crystal	symmetry	system	method	result
HfTi₂Mn₈Zn	P3m1	W_Mn (next to 3 Hf, 6 Mn and 3 Ti), 4.17% W-doped	r2SCAN	unit cell dimension a 4.752 Å; lattice constant c 7.810 Å; mean distance between the dopant and its 12 nearest neighbours 2.675 Å; volumetric strain based on volume per atom 1.666 %
Ti₄Ni₄GeSi₃	Pm	Sc_Ti (next to 1 Ge, 6 Ni and 4 Si), 25% Sc-doped	PBEsol	unit cell dimension a 6.186 Å; b-axis length 3.691 Å; lattice constant c 7.035 Å; mean distance between the dopant and its 11 nearest neighbours 2.757 Å; volumetric strain based on volume per atom 3.075 %
Cs2MoOBr5	I4mm	-	r2SCAN	unit cell dimension a 7.621 Å; lattice constant c 10.76 Å
TaIrCo4	F-43m	-	PBEsol	unit cell dimension a 6.584 Å